ScHfN2 in P4/mmm, (110) surface, 9.0 Å film by DFT-PBEsol (remark: doubtful) → work function 2.2 eV